Calculated properties

With DD-PBE0 on HSE06 geometries, we obtain for chlorine substituting for carbon in β-SiC (3C polytype, charge +2, spin 1/2, about Td symmetry, nucleus: C with 4 Si at 1.88 to 1.89 Å, 3.27 Å from the atom with the most spin, mean of 12 alike) (remark: the cell is far too small for this state) a ¹³C Fermi contact term a of 2.84 MHz, a dipolar part of the ¹³C hyperfine interaction, (A∥ − A_iso)/2 of -0.02 MHz and an atomic spin population (Voronoi partitioning) of 0.003 electrons.